First-principles data

DFT-r2SCAN gives an O vacancy filled by one H in amorphous In-Ga-Zn oxide, In:Ga:Zn atomic ratio 1:2:1 (charge 0, with H bonded to Zn at 1.80 Å, In at 1.97 Å, In at 2.34 Å, and 2.27 Å from the nearest O) (remark: a learned potential made the glass) a H Bader charge of -0.45 e.

DFT-r2SCAN gives H_i in a-Ga-Zn-O (Ga:Zn = 1:2) (charge 0, with H bonded to Zn at 1.81 Å, and 2.17 Å from the nearest O) (remark: a learned potential made the glass) a H Bader charge of -0.12 e.

DFT-r2SCAN predicts that an excess hydrogen atom in a-Ti35Al15N50 (in one cell, at the most stable site, with nearby atoms Ti 1.86, Ti 1.89, Ti 1.89, Ti 1.94 Å away) (remark: a learned potential made the glass) has a net Bader charge of the hydrogen atom of -0.83 e, an estimated hydrogen partial volume v_H of 1.6 Å³, a change in the cell's magnetic moment on adding H of -0.30 μB and a max. host atom displacement (N moves most) of 0.09 Å.

DFT-r2SCAN predicts that an interstitial hydrogen atom (H_i) in niobium carbide (NbC) in Fm-3m (most stable site, H next to 1 C) has a H Bader charge of -0.22 e and a H Bader volume of 2.7 Å³.

DFT-r2SCAN gives an H-occupied O vacancy in amorphous Ga-Zn oxide with Ga:Zn = 5:1 (charge 0, with H bonded to Ga at 1.62 Å, Ga at 1.80 Å, and 2.52 Å from the nearest O) (remark: a learned potential made the glass) a H Bader charge of -0.46 e.

DFT-r2SCAN predicts that an extra H atom in amorphous Ru50Ta50 (in one cell, at the most stable site, with nearby atoms Ta 1.95, Ta 1.98, Ta 1.99, Ta 2.03 Å away) (remark: a learned potential made the glass) has a net Bader charge of the hydrogen atom of -0.67 e, an estimated hydrogen partial volume v_H of 2.0 Å³ and a max. host atom displacement (Ta moves most) of 0.07 Å.

DFT-r2SCAN predicts that an O vacancy holding one H in amorphous In-Ga-Zn oxide (In:Ga:Zn = 5:1:6) (charge 0, with H bonded to Zn at 1.58 Å, In at 2.00 Å, and 2.45 Å from the nearest O) (remark: a learned potential made the glass) has a H Bader charge of -0.43 e.

DFT-r2SCAN predicts that an O vacancy holding one H in amorphous In-Ga-Zn oxide (In:Ga:Zn = 1:3:6) (charge 0, with H bonded to Zn at 1.62 Å, Zn at 1.89 Å, and 2.65 Å from the nearest O) (remark: a learned potential made the glass) has a H Bader charge of -0.44 e.

DFT-r2SCAN gives interstitial H in TiAlN2 in I41/amd (another low site, H next to 1 N, 1.00 Å from the nearest ideal N site) a H Bader charge of 0.24 e and a H Bader volume of 1.8 Å³.

DFT-r2SCAN predicts that V_O + 1H defect complex in low-density a-InGaZnO4, ρ = 4.75 g cm⁻³ (charge 0, with H bonded to Zn at 1.77 Å, In at 1.88 Å, and 2.80 Å from the nearest O) (remark: a learned potential made the glass) has a H Bader charge of -0.45 e.

r2SCAN (VASP) predicts that the H interstitial at an extrinsic (111) SF in germanium (Ge) in Fd-3m (charge +1) has a net Bader charge on H at the most stable site in or next to the fault of -0.4 e, a closest hydrogen–germanium contact at the energetically preferred site in or adjoining the fault of 1.668 Å, a Q_Bader(H), far from the fault of -0.4 e and a shortest nearest-neighbour distance d(H–Ge) at a site remote from the fault of 1.662 Å.

DFT-r2SCAN predicts that an O vacancy filled by one H in amorphous In-Ga-Zn oxide, In:Ga:Zn atomic ratio 3:1:2 (charge 0, with H bonded to In at 1.79 Å, Zn at 2.12 Å, and 2.37 Å from the nearest O) (remark: a learned potential made the glass) has a H Bader charge of -0.40 e.